Computed values

- Na4Ag4GaAl7O16 (P1), Be on Al's site: the study of a defect (r2SCAN, against HSE06's band edges, with one trapped carrier's self-interaction removed) dopant's formation energy in mid-gap 1.45 eV
- triclinic Bi7As9O24 (P1), Ge(As) center: the study of a defect (r2SCAN+rVV10, against HSE06's band edges) dopant's formation energy in mid-gap 1.76 eV
- tetragonal CsBeNbSe4 (I-4), Li(Be) center: the study of a defect (r2SCAN, against HSE06's band edges) dopant's formation energy in mid-gap 0.40 eV
- CaGaSiN3 (Cc), B on Si's site: the study of a defect (r2SCAN, against HSE06's band edges) dopant's formation energy in mid-gap 1.91 eV
- tetragonal tantalum pentoxide (Ta2O5) (P4/nmm), Zr(Ta) center: the study of a defect (r2SCAN, against HSE06's band edges) dopant's formation energy in mid-gap 1.24 eV
- trigonal Sc2Ge3Br12 (P-31m), Ga(Ge) center: the study of a defect (r2SCAN+rVV10, against HSE06's band edges) dopant's formation energy in mid-gap 0.93 eV
- monoclinic Sr2BiAlO6 (P21/c), Na(Sr) center: the study of a defect (r2SCAN, against HSE06's band edges) dopant's formation energy in mid-gap 1.63 eV
- triclinic Sr10PbBi4HfO24 (P-1), Na(Sr) center: the study of a defect (r2SCAN, against HSE06's band edges) dopant's formation energy in mid-gap 1.18 eV
- tetragonal LiGa2PN4 (I-4), Zn(Ga) center: the study of a defect (r2SCAN, against HSE06's band edges) dopant's formation energy in mid-gap 0.69 eV
- tetragonal KNa3Ga4O8 (P-4), Zn(Ga) center: the study of a defect (r2SCAN, against HSE06's band edges, with one trapped carrier's self-interaction removed) dopant's formation energy in mid-gap 0.52 eV
- monoclinic AlIrI2Br4 (C2/c), Be(Al) center: the study of a defect (r2SCAN+rVV10, against HSE06's band edges, with one trapped carrier's self-interaction removed) dopant's formation energy in mid-gap 0.53 eV
- NaTeO3 (P21/c), Sb on Te's site: the study of a defect (r2SCAN+rVV10, against HSE06's band edges) dopant's formation energy in mid-gap -0.17 eV
- orthorhombic BaGeSi5N8 (Pmn21), B(Si) center: the study of a defect (r2SCAN, against HSE06's band edges) dopant's formation energy in mid-gap 0.48 eV
- tetragonal ZnAlON (P42/m), Be(Al) center: the study of a defect (r2SCAN, against HSE06's band edges, with one trapped carrier's self-interaction removed) dopant's formation energy in mid-gap 2.12 eV
- monoclinic ScI2Cl (C2/m), Mg(Sc) center: the study of a defect (r2SCAN+rVV10, against HSE06's band edges, with one trapped carrier's self-interaction removed) dopant's formation energy in mid-gap 1.02 eV